Simulation summary

r2SCAN+U predicts that Cs1 Ni1 O2 [Fd-3m] has a K0 of 85 GPa. r2SCAN meta-GGA predicts that B4 MgS has a theoretical minimum direct band gap of 4.15 eV. r2SCAN meta-GGA predicts that HfZrWAu [P4/nmm] has a ΔHf of -0.26 eV per atom. r2SCAN meta-GGA predicts that Rh1 Ta2 Zn1 [P4/nmm] (spin-paired calculation) has a volume of 15.8 A^3/atom. r2SCAN meta-GGA predicts that Fe1 Mn3 Sc2 [Cmcm] has a mass density of 5.38 g/cm3, a decomposition energy ΔEd (compound minus competing phases) of 70 meV/atom, an E_coh per atom of 3.81 eV per atom and a DOS at EF of 0.53 per eV per atom. r2SCAN meta-GGA predicts that Bi1 O4 V1 [R3m] has a ΔHf of -1.99 eV per atom. diffusion Monte Carlo on cohesion (with LDA's fixed nodes, against r2SCAN+rVV10) gives I6 Na2 Te1 [P2_1/c] a ΔE_coh (DMC − DFT) of -0.12 eV per atom. HSE06 hybrid DFT predicts that Cs4MnFe3O8 [C2] has a theoretical energy band gap of 2.86 eV. r2SCAN+rVV10 predicts that Al3 Bi1 Te6 [P-31c] has a volume of 43.3 A^3/atom. r2SCAN meta-GGA gives C2 Si1 W1 [P6_3/mmc] a magnetization M of 0.00 μ_B/atom. r2SCAN meta-GGA gives La2 N3 Ru1 [Immm] a K0 of 159 GPa. r2SCAN+U gives O6 Ti3 Y1 [Ia-3] a largest atom-resolved magnetic moment of 0.69 μ_B, a saturation magnetization of 0.00 T and an energetic preference for ferromagnetism over the lowest-lying alternative ordering of -25 meV per magnetic atom.